Simulation summary

When an O atom (bonded to 2 Ga and 1 Zn; 3.73 Å from the defect) at interstitial H (charge +1; as a hydroxyl; nearest metals Ga at 2.5 Å, Ga at 2.6 Å, In at 2.6 Å, Ga at 2.9 Å and Zn at 3.1 Å) in InGaZnO4 in the amorphous phase is calculated with DFT (r2SCAN) (remark: not checked against measurements; a learned potential made the glass; without the cell's charged background, about 0.2 eV higher per unit of positive charge; with the core hole its sign may differ), the O 1s binding energy shift in the initial-state approximation, relative to the O mean in the pristine film is 0.17 eV and the defect-induced initial-state shift in the O 1s binding energy of the same atom is 0.32 eV.